{"compound": "Nb₂Ru₃In", "space_group": "P4/mmm, No. 123", "system": "(110) slab, film thickness 9.0 Å", "method": "PBEsol", "E_surf [J/m2]": 1.94}